Computed values

We ran r²SCAN+rVV10 on intermetallic ZrBi2 in I4/mmm and found that its spin polarization P of the electric current (P < 0 for minority spin) is 0.00 %, its rms Fermi velocity is 8.48 10⁵ m/s, its smallest principal value of the plasma frequency tensor is 5.69 eV, its resistivity scaling figure of merit ρ0 × λ is 13.0 10⁻¹⁶ Ω m², its best-axis ρλ product is 10.5 10⁻¹⁶ Ω m² and its ρ × λ (worst-case axis) is 14.7 10⁻¹⁶ Ω m².

When Sc3SiC in Pm-3m is calculated with r²SCAN, the spin polarization P of the electric current (P < 0 for minority spin) is 0.00 %, the smallest principal value of the plasma frequency tensor is 3.15 eV, the free-carrier plasma frequency along the direction where it is highest is 3.15 eV, the resistivity scaling figure of merit ρ0 × λ is 18.9 10⁻¹⁶ Ω m², the best-axis ρλ product is 18.9 10⁻¹⁶ Ω m² and the ρ × λ (worst-case axis) is 18.9 10⁻¹⁶ Ω m².